DFT results

| formula | case | functional | remark | result |
|---|---|---|---|---|
| free-standing HfO2 slab (parent phase: polar orthorhombic Pca21, orientation: (001), cation layers: 6) | slab at +1.5% equibiaxial strain, polar axis along [001], coverage of 1 OH⁻ (positive face) and 1 H⁺ (negative face) per 27 Å² | r2SCAN+rVV10 | not checked against measurements | bulk-referenced out-of-plane strain between cation planes 1 and 2 (labeled from the face with positive bound polarization charge) -4.8 %; bulk-referenced out-of-plane strain between cation planes 2 and 3 (labeled from the face with positive bound polarization charge) -0.9 %; bulk-referenced out-of-plane strain between cation planes 3 and 4 (labeled from the face with positive bound polarization charge) -0.8 %; bulk-referenced out-of-plane strain between cation planes 4 and 5 (labeled from the face with positive bound polarization charge) 0.5 %; bulk-referenced out-of-plane strain between cation planes 5 and 6 (labeled from the face with positive bound polarization charge) -1.6 % |
| a free-standing (110) film of 6 cation layers cut from tetragonal (P42/nmc) ZrO2 | indexed on a 3.6 × 3.6 × 5.2 Å cell, with 1 × (3 O replaced by 2 N) on each face per 26 Å² cell | r2SCAN+rVV10 | not checked against measurements; it may have no barrier to the lower form; only metastable | (d_1,2 − d_bulk)/d_bulk for cation planes numbered from the face with higher E_vac -2.7 %; (d_2,3 − d_bulk)/d_bulk for cation planes numbered from the face with higher E_vac 0.6 %; (d_3,4 − d_bulk)/d_bulk for cation planes numbered from the face with higher E_vac -0.1 %; (d_4,5 − d_bulk)/d_bulk for cation planes numbered from the face with higher E_vac 0.4 %; (d_5,6 − d_bulk)/d_bulk for cation planes numbered from the face with higher E_vac -9.0 % |
| free-standing Hf0.5Zr0.5O2 slab (parent phase: polar orthorhombic Pca21, orientation: (010), cation layers: 8) | polar axis: c, ordering: alternate Hf and Zr planes, adsorbates: none | r2SCAN+rVV10 | this method missed its lab check | cation interlayer relaxation Δd_1,2 vs. bulk (counted from the surface inward, top and bottom averaged) -3.4 %; cation interlayer relaxation Δd_2,3 vs. bulk (counted from the surface inward, top and bottom averaged) 0.2 %; cation interlayer relaxation Δd_3,4 vs. bulk (counted from the surface inward, top and bottom averaged) -0.5 %; cation interlayer relaxation Δd_4,5 vs. bulk (counted from the surface inward, top and bottom averaged) 0.1 % |